Sr2Be2O3Te (R32, #155)
functional: hybrid DFT (HSE06)
net magnetization: 0.00 μB/atom

Rb8OsMo7Sb8O48 (Cm)
functional: HSEsol
remark: the magnetic order is undecided
net magnetization: 0.03 μB/atom

MoSiN3H (R3m, #160)
functional: r2SCAN+rVV10
mass density: 4.85 g/cm3
energy relative to the most stable decomposition products: -6 meV/atom
cohesive energy Ec: 5.50 eV per atom

InNb3O8 (P-1, #2)
functional: r2SCAN+rVV10
net magnetization: 0.00 μB/atom